Calculated properties

Task: estimate the MACE-MPA-0 (machine-learned potential) result for Co5PdNi [#8].
Answer: shear modulus (VRH average) 96.57 GPa, aggregate Young's modulus Y (VRH) 248.3 GPa, polycrystalline Poisson's ratio ν (Hill average) 0.286, longitudinal sound velocity vl (polycrystalline) 5.874 km/s, S-wave velocity of the polycrystalline material 3.218 km/s and elastic Debye temperature θD 470.6 K

Task: estimate the GFN1-xTB (tight binding) result for Ga4PAs2Sb [Cm].
Answer: shear modulus (VRH average) 29.13 GPa, aggregate Young's modulus Y (VRH) 75.06 GPa, polycrystalline Poisson's ratio ν (Hill average) 0.289, HV (empirical estimate) 4.398 GPa, longitudinal sound velocity vl (polycrystalline) 4.484 km/s and S-wave velocity of the polycrystalline material 2.444 km/s